We ran HSE06 on r²SCAN geometries on an O atom (bonded to 3 Ga; 3.84 Å from the defect) at interstitial H (charge -1; as a hydroxyl; nearest metals In at 2.6 Å, In at 2.8 Å, Ga at 2.9 Å, Ga at 3.0 Å and Ga at 3.4 Å) in In-Ga-O in the amorphous phase (In:Ga at. ratio 1:2) (remark: such values missed their lab check; a learned potential made the glass; metals trap two of the electrons, and in HSE06 such forms are almost never as stable as charge +1) and found that its ¹⁷O quadrupolar coupling constant C_Q is 5.69 MHz.
We ran DFT (r2SCAN) on hydrogen hopping between interstitial positions in TaB2 in P6/mmm, no. 191 (H adjacent to 2 B at the highest saddle for diffusion parallel to the (001) plane) (remark: the real crystal is probably full of vacancies, unlike this ideal one) and found that its ħω of H (softer of two modes perpendicular to the path, fixed host) is 177 meV and its higher H vibrational frequency ħω normal to the jump path in a rigid host lattice is 235 meV.
We ran rev-vdW-DF2 on the reaction CpH* → (Cp)* + H* on Mo(321) (remark: not checked against measurements) and found that its reaction energy E_rxn, non-interacting separate adsorbates is -1.05 eV.
When an O atom (bonded to 3 Ga at 1.86 to 1.89 Å) in low-density a-InGaZnO4 model with ρ = 5.53 g·cm⁻³ (pristine structure from quench run 6) is calculated with HSE06 on r²SCAN geometries (remark: such values missed their lab check; a learned potential made the glass), the ¹⁷O quadrupolar coupling constant C_Q is 5.70 MHz.
When an O atom (bonded to 3 In; 3.26 Å from the defect) at interstitial H (charge +1; as a hydroxyl; nearest metals Ga at 2.4 Å, In at 2.6 Å, In at 2.9 Å, In at 3.1 Å and In at 3.3 Å) in a-InGaZnO (In:Ga:Zn = 10:1:1) is calculated with LAK on r²SCAN geometries (remark: such values missed their lab check; a learned potential made the glass; includes a lasting rearrangement of the glass), the ¹⁷O quadrupolar coupling constant C_Q is 3.97 MHz.
We ran optB88-vdW//rev-vdW-DF2 on the bond scission of adsorbed CH3CH(CH3)O that gives CH3C(CH3)O* and H* on ruthenium (0001) (remark: not checked against measurements) and found that its reaction energy E_rxn, non-interacting separate adsorbates is 0.22 eV.
We ran r²SCAN+rVV10//rev-vdW-DF2 on Ir(C2H4) on I-precovered Ir(111) (3.9 I/nm²) (cell cross-section 1.03 nm^2) (remark: the same calculation in rev-vdW-DF2 missed its lab check on clean surfaces) and found that its energy of formation from Ir(s), CH4(g) and H2(g) is 2.31 eV and its shift in adsorption energy vs. the clean surface (positive if weaker) is 0.11 eV.
We ran transition-state theory with Eckart tunneling on PBE0-D3(BJ)//ωB97X-D3(BJ) on the gas-phase reaction HfCpCl3 + Si(OOH)(OSiH3)3 → Hf(OOSi(OSiH3)3)Cl3 + CpH (second reactant: a molecular model of a hydroperoxide; surface modeled: silica) (remark: not checked against measurements; another of the model's groups binds in the highest saddle, which may lie too low; part of the path wasn't followed, so the barrier may be higher) and found that its log10(k_∞/cm³ molecule⁻¹ s⁻¹) at 100 °C is -23.5, its log10(k_∞/cm³ molecule⁻¹ s⁻¹) at 200 °C is -22.4, its log10(k_∞/cm³ molecule⁻¹ s⁻¹) at 300 °C is -21.7 and its log10(k_∞/cm³ molecule⁻¹ s⁻¹) at 400 °C is -21.1.